compound	system	method	remark	result
amorphous oxide of In and Ga in the atomic ratio 1:1	In atom (bonded to 5 O; 3.61 Å from the defect) at interstitial H (charge -1; as H on metal; nearest metals Ga at 1.7 Å, In at 1.8 Å, Ga at 2.7 Å, In at 3.1 Å and Ga at 3.3 Å)	r²SCAN	such values missed their lab check, which had only other elements; a learned potential made the glass; usually not the lowest form at this charge; includes a lasting rearrangement of the glass	¹¹⁵In NQCC (C_Q) -237 MHz; electric field gradient asymmetry parameter 0.75
amorphous oxide of Ga and Zn in the atomic ratio 5:1	Ga atom (bonded to 5 O; 3.77 Å from the defect) at an O vacancy holding two H (charge 0; as two H on metals; the missing O was bonded to 3 Ga; nearest metals Ga at 1.8 Å, Ga at 2.1 Å, Ga at 2.2 Å, Ga at 3.1 Å and Zn at 3.4 Å)	r²SCAN	not checked against measurements; a learned potential made the glass; with the core hole its sign may differ	initial-state gallium 1s core-electron binding energy minus its mean value in the film without defects 0.37 eV; initial-state chemical shift of the Ga 1s XPS binding energy from the same atom's defect-free value 0.04 eV
the gas-phase ligand exchange Ta(N(CH3)2)5 + BH3 → TaH(N(CH3)2)4 + BH2N(CH3)2	-	ωB97M-V//ωB97X-D3(BJ)	not checked against measurements	H(TS) − ΣH(isolated starting reactants) at 298 K for step 2 of 2 on the singlet path -107.2 kJ/mol
the reaction SiHI3* → SiI3* + H* on Si-terminated hexagonal MoSi2(10-11)	-	harmonic transition-state theory on RPBE//rev-vdW-DF2	the saddle is mainly another motion than the bond's breaking; further bonds break past the saddle	log10 of the fraction of gas-phase collisions with the surface that lead to reaction at 300 °C -10.6
amorphous SiO2 surface model (OH coverage = 4.1 nm⁻²)	band of the O-H stretch of hydrogen-bonded OH bonded to Si (the 3rd highest in wavenumber of 3 such; one mode per cell) at the reacting site before the step O-H* + (O)2Hf(NEtMe)2* → (O)3Hf(NEtMe)* + HNEtMe (earlier: Hf(NEtMe)4 binds at O-H and loses NEtMe as HNEtMe, then the grafted group loses NEtMe as HNEtMe to another O-H), simulation cell of 1.5 nm²	rev-vdW-DF2	one small patch, and a learned potential made the glass	mean length of the bonds involved in the stretch 0.992 Å
abstraction reaction ScBr3 + GeH3 → ScBr2 + GeH3Br in the gas phase	-	ωB97X-D3(BJ)	-	entropy change of the reaction at 298 K and 1 bar -3.7 J/(mol K); ΔZPVE from reactants to products 7.5 kJ/mol
monoclinic ZrO2(001) hydroxylated to 7.5 bridged OH groups/nm²	C atom (in C4H10AlO; bonded to H, O and 2 C) of the adsorbed product of the step O-H* + AlMe2(OiPr) → O-AlMe(OiPr)* + CH4, at a coverage of 0.93/nm²	r2SCAN ΔSCF on r2SCAN+rVV10 geometries	its lab check passed, but had no case like this; the product may have lower forms	C 1s binding energy (referenced to the vacuum level of the adsorbate-free surface, calibrated to one measured line) 290.96 eV
m-HfO2	carbon substituting for oxygen next to tungsten substituting for hafnium, lowest-energy configuration for each charge state	DD-r2SCAN	the supercell may bias an open shell's anisotropy; not checked against measurements	lowest principal value of the force dipole tensor at defect charge q = -1, Fermi level at the top of the valence band (positive when it dilates the crystal) -4.0 eV; intermediate principal value of the elastic dipole tensor (positive = expansive) for charge state -1, Fermi level at the VBM 6.4 eV; elastic dipole tensor, max. principal value (q = -1, EF at VBM, > 0 for expansion) 9.4 eV